Simulation summary

According to GFN1-xTB (tight binding), hcp ruthenium (P63/mmc) (ε_[0001] = +1.5%, uniaxial) has a strain energy per atom of 4.278 meV per atom and a uniaxial stress (+ tensile, − compressive) of 5.937 GPa. At the DFT-r2SCAN level, BeCd3S4 (P-43m) (ε_biax = +1% in the (001) plane) (remark: without LO-TO splitting) shows a highest optical phonon frequency at Γ of 448 cm-1.